First-principles data

| formula | space group | theory | result |
|---|---|---|---|
| Mg3Mn3(AsO4)4 | P21/c | r2SCAN+U | me* (28° from [101]) 0.43 m_0; electron effective mass me* along the b direction 0.44 m_0; me* (8° from [10−1]) 0.46 m_0 |
| trigonal Rb3Ca2PbF9 | P-3m1, trigonal | DFT-r2SCAN | electron eff. mass (ab plane) 1.4 m_0; c-axis electron effective mass 2.3 m_0 |
| orthorhombic Rb2Ag2SnTe4 | Fmm2, orthorhombic | r2SCAN+rVV10 | electron effective mass me* along the b direction 0.36 m_0; c-axis electron effective mass 0.39 m_0; electron effective mass along [100] 0.48 m_0 |
| triclinic C18H14N2O4S | P-1, triclinic | r2SCAN+rVV10 | electron effective mass along a direction 14° from [001] 1.8 m_0; me* (18° from [1−10]) 3.0 m_0; me* (16° from [110]) 21 m_0 |